Simulation summary

At the GGA-PBEsol level, a neutral Mo-on-Cl antisite in Rb2MoAgCl6 in Fm-3m (30-atom cell, from the pure elements) (remark: doubtful) shows a formation energy of 6.6 eV. According to GGA-PBE, neutral N_C in Nb2CN in Imm2 (32-atom simulation cell, with respect to the elemental phases) has a formation energy of -1.9 eV. At the GGA-PBEsol level, neutral Va_Se in stannite Cu2CdGeSe4 (32-atom simulation cell, with respect to the elemental phases) shows a formation energy of 1.9 eV. At the GGA-PBEsol level, neutral Va_Si in Mg2GeSiN4 in I-4 (40-atom simulation cell, with respect to the elemental phases) shows a formation energy of 11.9 eV. According to optB88-vdW, neutral Va_C in SiC in P63/mmc (48-atom supercell, Si-rich conditions) (remark: doubtful: it includes the strain energy of another functional's geometry) has a formation energy of 1.9 eV. At the PET-OMAD-S (machine-learned potential) level, neutral Va_As (site 1 of 2) in BaSrPd4As4 in C2/m (30-atom simulation cell, with respect to the elemental phases) shows a formation energy of 1.7 eV. According to PBE+D3(BJ), neutral Va_C (site 1 of 2) in SnC in P63mc (32-atom supercell, Sn-rich conditions) (remark: doubtful: it includes the strain energy of another functional's geometry) has a formation energy of 1.9 eV. At the DFT-LDA level, neutral Ga_Se in a sheet of GaSe (36-atom supercell, Se-rich conditions) (remark: doubtful: it includes the strain energy of another functional's geometry) shows a formation energy of 4.0 eV. At the PET-OMat-S (machine-learned potential) level, a neutral vanadium-on-magnesium antisite defect in MgVPBr in P4/mmm (32-atom simulation cell, with respect to the elemental phases) shows a formation energy of 1.2 eV. At the SevenNet-l3i5+D3(BJ) (machine-learned potential) level, neutral Va_Ga (site 3 of 4) in Ga4TeSeS2 in P3m1 (32-atom simulation cell, with respect to the elemental phases) shows a formation energy of 2.7 eV. At the SevenNet-l3i5 (machine-learned potential) level, neutral B_i in AgSnSe2 in R-3m (28-atom simulation cell, with respect to the elemental phases) shows a formation energy of 1.1 eV. At the r²SCAN level, a neutral N vacancy (site 1 of 2) in β-Sn3N4 in P63/m (28-atom cell, Sn-rich) (remark: doubtful: it includes the strain energy of another functional's geometry) shows a formation energy of 1.9 eV.